First-principles data

mBEEF run on Hf6TiN7 (R-3, rhombohedral), point defect v_{N}^{×} (next to 6 Hf), 28-atom supercell finished: DOS within ~0.4 eV of EF = 0.347 states/eV per atom
r2SCAN+SOC run on La3Rh2In3 (P-1, triclinic), point defect v_{Rh}^{×}, 32-atom supercell finished: DOS within ~0.4 eV of EF = 0.574 states/eV per atom
r2SCAN+rVV10 run on YFe2BSi (I4mm, tetragonal), point defect v_{B}^{×}, 25 atoms per supercell, pure elements as reference (remark: doubtful: it includes the strain energy of another functional's geometry) finished: defect formation enthalpy ΔHf = 2.1 eV
GGA-PBEsol run on Sc3SiSe2 (Immm, orthorhombic), point defect S_{Se}, doped with 10% sulfur finished: DOS within ~0.4 eV of EF = 0.335 states/eV per atom
SCAN+rVV10 run on NiC2O4 (P2_1/c, monoclinic), point defect v_{O}^{×} (2-fold site), 28-atom supercell (remark: not the ground state) finished: total spin magnetic moment of the cell = 8 μB, largest atomic spin magnetic moment = 1.724 μB
HSE06 run on Na3Ca2BiO6 (Fddd), (001) surface, 10.0 Å film finished: ionization potential (IP) = 5.1 eV
optB88-vdW run on SrRh6SbAs3 (P-6m2, hexagonal), point defect v_{Rh}^{×} (11-fold site), 33 atoms per supercell, pure elements as reference (remark: doubtful: it includes the strain energy of another functional's geometry) finished: defect formation enthalpy ΔHf = 0.1 eV
PBEsol+D3(BJ) run on SnSi6C (P1, triclinic), point defect Si_{C}^{×}, 32 atoms per supercell, pure elements as reference (remark: doubtful: it includes the strain energy of another functional's geometry) finished: defect formation enthalpy ΔHf = -1.1 eV
HSE06 run on HfFeB4 (Cmmm, orthorhombic), point defect Fe_{B}^{×} (site 1 of 3), 24-atom supercell finished: DOS within ~0.4 eV of EF = 0.201 states/eV per atom
AM05 run on W, point defect Cd_{W}, 1/32 substitution (remark: doubtful: it includes the strain energy of another functional's geometry) finished: substitution energy = 2.2 eV
HSE06 run on W2Rh3Zn (P4/mmm), (110) surface, 3.9 Å film finished: work function Φ = 4.6 eV
HSE06 run on SnGe5Si8 (Cm), neutral Si vacancy (site 7 of 8), 28-atom cell finished: calculated occupied-unoccupied gap = 0.000 eV
optPBE-vdW run on Fe2Pd4Ni5 (C2/m) finished: calculated E_gap = 0.0 eV
GGA-PBEsol run on BaCa4Zn (P4/mmm, tetragonal), (110)-oriented surface, slab thickness = 8.1 Å (remark: doubtful) finished: DOS within ~0.2 eV of EF = 1.268 states/eV per atom
HSE06 run on CsRbCaCl4, thin film exposing the (100) face, ca. 8 Å thick finished: CBM depth below vacuum = 1.2 eV
r²SCAN run on Hf4ZnN2 (P2_1/m, monoclinic), point defect N_{i}^{×}, 28-atom supercell finished: DOS within ~0.4 eV of EF = 0.267 states/eV per atom